Calculated properties

| Formula | Space group | Case | Functional | Remark | Surface energy per unit area [J m⁻²] |
|---|---|---|---|---|---|
| triclinic WZrHf14O32(001) surface | P1, #1 | - | r2SCAN | - | 1.59 |
| Zr4NbC4 | I4/m | (001) surface | PBEsol | - | 1.82 |
| Sc4NiCuSi6 | Fmm2 | (102) surface, no spin | r2SCAN | - | 1.35 |
| V2TcRu | Fm-3m | (110) surface | r2SCAN | - | 2.90 |
| TiRhSi | Pnma | (013) surface | r2SCAN | - | 2.30 |
| Na3BrCl2 | P-3m1 | (10-11) surface | r2SCAN | - | 0.28 |
| tetragonal GaInCu2Te4(101) surface | I-4, #82 | - | r2SCAN | - | 0.40 |
| tetragonal GaMg2AgSe4(211) surface | I-42m, #121 | - | r2SCAN | - | 0.57 |
| rhombohedral GaFe8Hf3(10-11) surface | R3m, #160 | - | r2SCAN | - | 2.31 |
| tetragonal SnBeAg2S4(112) surface | I-42m, #121 | - | r2SCAN+rVV10 | may be polar | 0.62 |
| Ce3SiS2 | Immm | (105) surface | r2SCAN+rVV10 | - | 0.96 |
| cubic ordered Cd0.25Zn0.75S(310) surface | P-43m, #215 | - | r2SCAN+rVV10 | - | 0.87 |
| half-Heusler BiPdLu(331) surface | - | - | r2SCAN+rVV10 | - | 1.49 |
| hexagonal Ni6Ca2P3(10-10) surface | P-62m, #189 | no spin | r2SCAN | - | 0.93 |
| UB4 | P4/mbm | (211) surface | r2SCAN+rVV10 | - | 2.50 |
| orthorhombic AlFeU(140) surface | Amm2, #38 | - | r2SCAN | - | 1.51 |
| trigonal Al3Pt2(11-20) surface | P-3m1, #164 | - | r2SCAN+rVV10 | - | 1.81 |
| tetragonal Al5AgSc(111) surface | P4/mmm, #123 | - | r2SCAN | - | 1.08 |
| cubic Au5Pm(210) surface | F-43m, #216 | - | r2SCAN | - | 1.00 |
| rhombohedral Sn3InCuS8(10-11) surface | R3m, #160 | - | r2SCAN+rVV10 | - | 0.58 |
| monoclinic Co2Fe8Si(111) surface | C2/m, #12 | - | r2SCAN | - | 2.52 |
| Fe7Co4Ga | P-1 | (1-20) surface | r2SCAN | - | 2.39 |
| monoclinic MgSeO3(001) surface | C2/c, #15 | - | r2SCAN | - | 0.48 |
| Ni3Mg2Si Laves phase(12-32) surface | - | no spin | r2SCAN | - | 1.99 |
| triclinic Sr3Mg8CrP8O32(-111) surface | P-1, #2 | - | r2SCAN | - | 0.71 |
| orthorhombic CoMnAs(112) surface | Pnma, #62 | - | r2SCAN | - | 1.19 |
| tetragonal Bi2O2Te(112) surface | I4/mmm, #139 | - | r2SCAN | - | 0.38 |
| tetragonal Pt2Hf2Mg(100) surface | P4/mbm, #127 | - | r2SCAN | - | 1.78 |
| orthorhombic HfGeTe3(103) surface | Pnma, #62 | - | r2SCAN | - | 0.06 |
| orthorhombic Ti2ZrO(010) surface | Cmmm, #65 | - | r2SCAN+rVV10 | - | 2.61 |
| tetragonal Al2VTi(203) surface | P4/mmm, #123 | - | r2SCAN | - | 1.87 |
| Hf5N2 | C2/c | (100) surface | r2SCAN | - | 2.32 |